First-principles data

Mo adatom on Mg(0001) by r²SCAN+rVV10 => distance to the nearest Mg atom (at its lowest site) 2.82 Å, height above the clean surface's outermost atom (at its lowest site) 2.00 Å, magnitude of its Hirshfeld spin moment (at its lowest site) 4.52 μB